First-principles data

Co3Ni5 (P2/m, no. 10) by mBEEF (remark: doubtful: it includes the strain energy of another functional's geometry) => formation energy per atom -0.03 eV per atom
ScCu2Si2 (I4/mmm) by DFT (LDA) => formation energy per atom -0.57 eV per atom
BaScAgS2Se (Cmcm, no. 63) by DFT (LDA) (remark: doubtful: it includes the strain energy of another functional's geometry) => formation energy per atom -1.56 eV per atom
Ca4SbCl5 (Immm) by BLYP => formation energy per atom -2.22 eV per atom
Zr4AgSnC2 (P-6m2, no. 187) by MACE-MPA-0 (machine-learned potential) => formation energy per atom -0.65 eV per atom
HfSTe (P3m1, no. 156) by rVV10 => formation energy per atom -1.21 eV per atom
CoNi8 (I4/mmm, no. 139) by optB86b-vdW (remark: doubtful: it includes the strain energy of another functional's geometry) => formation energy per atom -0.01 eV per atom
La2PtAl (Amm2, no. 38) by rev-vdW-DF2 (remark: doubtful: it relaxed to a cell whose proportions differ from the given one's by over 8%) => formation energy per atom -0.74 eV per atom
Al2Ga3N4P (Imm2) by hybrid DFT (HSE06) => formation energy per atom -0.70 eV per atom
YCr2GeSi (I4mm) by DFT (r2SCAN) (remark: not the ground state; doubtful) => formation energy per atom -0.43 eV per atom
Ta2VCo2Mo (C2/m, no. 12) by optB88-vdW (remark: doubtful: it includes the strain energy of another functional's geometry) => formation energy per atom -0.15 eV per atom
RbTlIn2Se2 (P-1, no. 2) by DFT (r2SCAN) => formation energy per atom -0.73 eV per atom
CuInTe2 (I-42d, no. 122) by DFT-PBEsol => formation energy per atom -0.22 eV per atom; vs observed: formation enthalpy = -107.1 kJ/mol
TiNb2CN2 (P3m1) by hybrid DFT (HSE06) => formation energy per atom -0.99 eV per atom
Mg6S5 (C2/m, no. 12) by optB88-vdW (remark: doubtful: it includes the strain energy of another functional's geometry) => formation energy per atom -1.36 eV per atom
Cs2Ga2As2O (C2/m, no. 12) by SCAN (remark: doubtful: it includes the strain energy of another functional's geometry) => formation energy per atom -0.95 eV per atom
Ca3AgMg2 (P4/mmm, no. 123) by LAK => formation energy per atom -0.11 eV per atom
LiSr2AgAs2 (P-6m2, no. 187) by BEEF-vdW => formation energy per atom -0.91 eV per atom
TlSe3Cl (R3m) by DFT (LDA) => formation energy per atom -0.07 eV per atom
Al6Si5 (R-3c, no. 167) by DFT (LDA) (remark: doubtful: it includes the strain energy of another functional's geometry) => formation energy per atom 0.11 eV per atom
LaZnGe2Si (I4mm) by MACE-MPA-0 (machine-learned potential) => formation energy per atom -0.36 eV per atom
Fe2NiPb (F-43m) by optB88-vdW => formation energy per atom 0.33 eV per atom
K4HgSb2 (R-3m, no. 166) by DFT (r2SCAN) => formation energy per atom -0.57 eV per atom
LiCdSb (F-43m, no. 216) by PET-MAD-S 1.6 (machine-learned potential) => formation energy per atom -0.48 eV per atom